Simulation summary

With TM, we obtain for Al-site Pb in KAg2AlF6 (space group No. 148) (1 out of 4) (remark: doubtful: it includes the strain energy of another functional's geometry) a substitutional energy of 6.7 eV.

Calculations on the ScGaO3 (10-10) surface (space group No. 194) (11.4 Å thick) with HSE06 yield a calculated energy gap of 2.6 eV.

With PBEsol, we obtain for C-site P in Ti3TaC2 (space group No. 194) (1 out of 16) a density of states within about 0.4 eV of the Fermi energy of 0.613 states/eV per atom.

With LDA, we obtain for Si-site Sn (6-fold site) in Zr10Si7 (space group No. 162) (1 out of 21) a density of states within about 0.4 eV of the Fermi energy of 0.629 states/eV per atom.

With HSE06, we obtain for the PdCo3SiGe3 (010) surface (space group No. 8) (8.9 Å thick) an E_vac − EF of 4.7 eV.

With r2SCAN, we obtain for Ga5PAs3Sb (space group No. 8) a formation enthalpy of -0.4 eV/atom.

Calculations on the ScPdAu4 (010) surface (space group No. 12) (8.6 Å thick) with HSE12s yield a density of states within about 0.2 eV of the Fermi energy of 0.423 states/eV per atom.

Calculations on ScNi2Au (space group No. 123) with WC (remark: doubtful) yield a density of states within about 0.4 eV of the Fermi energy of 0.374 states/eV per atom.

Calculations on Ni substituting for Cu (next to 6 Co and 6 Cu) in Co3Cu4 (space group R-3m) (6.25% Ni) with PBEsol yield a density of states within about 0.4 eV of the Fermi energy of 0.934 states/eV per atom, a spin polarisation near the Fermi level of -59.82 %, a total spin moment ms of the cell of 19.38 μB and a largest local spin magnetic moment μ_spin of 1.655 μB.

With PBEsol, we obtain for Bi substituting for Si in chalcopyrite MgSiP2 (space group I-42d) (1 in 10) (remark: doubtful: the moment doesn't fit the electron count, so bands are partly filled on this k-mesh) a total spin moment ms of the cell of 0.764 μB and a largest local spin magnetic moment μ_spin of 0.073 μB.

With HSE06, we obtain for a neutral O monovacancy (site 3 of 4) in lutetium disilicate (space group No. 14) (44-site supercell, all Δμ = 0 relative to the elemental phases) a defect formation enthalpy ΔHf of 6.2 eV.

Calculations on the neutral Se self-interstitial in MnCr2Se4 (space group No. 2) (28-site supercell, all Δμ = 0 relative to the elemental phases) with LDA (remark: doubtful: it includes the strain energy of another functional's geometry) yield a defect formation enthalpy ΔHf of 2.7 eV.

With vdW-DF-cx, we obtain for Sc-site Ba in scandium orthoaluminate perovskite (1 out of 8) a calculated largest eigenvalue gap in the neighborhood of the Fermi level of 4.099 eV and a calculated highest occupied to lowest unoccupied eigenvalue gap of 0.094 eV.

Calculations on BeO2 (space group Pa-3) with r2SCAN yield a formation enthalpy of -1.6 eV/atom.

With AM05, we obtain for Cu-site Pd in orthorhombic SrCuO2 (1 out of 8) a density of states within about 0.4 eV of the Fermi energy of 0.198 states/eV per atom.

With r2SCAN, we obtain for Au-site Ag (next to 12 Au) in PdAu7 (space group No. 225) (14.3% Ag doping) an a-axis lattice constant of 8.182 Å, a mean dopant-site bond length (CN = 12) of 2.893 Å and a volume change per atom of -0.272 %.

Calculations on the (010) surface of MoRuNi (space group P21/m) (10.6 Å film) with r²SCAN+rVV10 yield a calculated energy gap of 0.0 eV.

Calculations on SRO327 (space group No. 68) with vdW-DF-cx yield a density of states within about 0.4 eV of the Fermi energy of 0.506 states/eV per atom, a spin polarisation near the Fermi level of -20.09 % and a largest local spin magnetic moment μ_spin of 1.058 μB.

With HSE06, we obtain for the (101) surface of Rh5Zn4Si (space group P4/mmm) (11.6 Å film) a calculated energy gap of 0.0 eV.

Calculations on Si-site N (site 2 of 4) in SnSi2 (space group No. 10) (1 out of 16) with r²SCAN+D3(BJ)-ATM (remark: doubtful: the moment doesn't fit the electron count, so bands are partly filled on this k-mesh) yield a total spin moment ms of the cell of 0.696 μB and a largest local spin magnetic moment μ_spin of 0.220 μB.

Calculations on Cs2NaLaBr2Cl4 (space group No. 139) with SevenNet-l3i5+D3(BJ) (machine-learned potential) yield a mean atomic volume of 35 A^3/atom.

With PBEsol, we obtain for the Au4Cu4Ge (001) surface (space group No. 139) (5.7 Å thick) a calculated energy gap of 0.0 eV.

Calculations on Ni3Fe (space group No. 123) with optB86b-vdW yield a density of states within about 0.2 eV of the Fermi energy of 1.216 states/eV per atom, a mean Fermi speed of 2.688 10⁵ m/s, a spin polarisation near the Fermi level of -65.04 % and a largest local spin magnetic moment μ_spin of 2.532 μB. Experiment gives Ni3Fe (phase not stated) an ordered moment of 2.91 μB (for Fe).

With PBEsol, we obtain for In4GeS3 (space group No. 139) (remark: doubtful) a density of states within about 0.4 eV of the Fermi energy of 0.253 states/eV per atom.